Simulation summary

LAK on r2SCAN geometries run on amorphous InGaZnO4, O atom (bonded to 1 In and 3 Zn; 3.79 Å from the defect) at an O vacancy holding one H (charge +1; as H on metal; the missing O was bonded to 1 In and 3 Zn; nearest metals Zn at 1.8 Å, Zn at 2.0 Å, In at 2.2 Å, Zn at 2.6 Å and Ga at 3.3 Å) (remark: such values missed their lab check; a learned potential made the glass; the sign means little, as η is near 1) finished: ¹⁷O NMR quadrupolar coupling parameter C_Q = -2.26 MHz